B1WC run on bridgmanite (magnesium metasilicate) in Pnma, No. 62, substitutional molybdenum impurity at the magnesium site, 1 in 8 finished: calculated largest energy gap near the Fermi level = 3.372 eV, calculated electronic gap between occupied and empty levels = 3.372 eV, total spin magnetic moment of the cell = 2 μB, maximum spin magnetic moment on a single atom = 1.728 μB; vs observed: undoped MgSiO3 (enstatite, Pbca): band gap = 8.8 eV (300 K, normal-incidence specular reflectance)
SG4 run on ordered In0.75Al0.25P0.25As0.75 in Pmm2, No. 25, substitutional gallium impurity at the aluminum site, 1 in 4 finished: substitutional energy = 0.28 eV
DFT-r2SCAN run on Al6Ni3Co2Rh in P4mm, No. 99, substitutional iridium impurity at the rhodium site, 1 in 4 (remark: doubtful) finished: total spin magnetic moment of the cell = 4.848 μB
DFT-r2SCAN run on Mg5LaY2 in I4/mmm, (100) surface, 7.9 Å film finished: avg. NN distance r_NN = 3.186 Å, z_max − z_min of the slab's atomic positions = 5.559 Å, closest atom–atom distance = 3.075 Å
LDA (VWN) run on ordered Hf0.5Ti0.5SSe in P2/m, No. 10, ultrathin sheet, 2 layers finished: DOS within ~0.2 eV of E_F = 0.132 states/eV per atom
DFT-r2SCAN run on Al5Rh2 in P6_3/mmc, No. 194, substitutional tungsten impurity at the rhodium site (12-fold site), 1 in 8 finished: substitutional energy = 3.28 eV
optB88-vdW run on W5Nb2 in R-3m, No. 166, (0001) facet, 12.9 Å film finished: DOS within ~0.2 eV of E_F = 0.703 states/eV per atom
DFT-r2SCAN run on Al3Ca4Si in Pmm2, No. 25, neutral calcium vacancy (next to 3 Al and 4 Si), 32-atom cell, from the pure elements finished: defect formation energy = 2.66 eV
DFT-r2SCAN run on IrRuLa2P2O2 in P-4m2, No. 115, neutral phosphorus vacancy, 32-atom cell finished: DOS within ~0.4 eV of E_F = 0.176 states/eV per atom
DFT-PBEsol run on φ-AgIn2 in I4/mcm (remark: doubtful) finished: DOS within ~0.4 eV of E_F = 0.356 states/eV per atom
EAM (force field) run on palladium in R-3m, No. 166, (0001) facet, 6.8 Å film finished: surface formation energy = 1.21 J/m2; vs observed: Pd (fcc, Fm-3m): mean surface energy = 2.1 J/m²
DFT-r2SCAN run on CuSn3O4, substitutional arsenic impurity at the oxygen site (next to 1 Cu) in a sheet, 25% As finished: lattice constant a = 3.563 Å, lattice constant b = 8.650 Å, vertical distance between the top and bottom atoms = 2.684 Å, avg. dopant–NN distance = 2.335 Å, relative change in area per atom = 8.292 %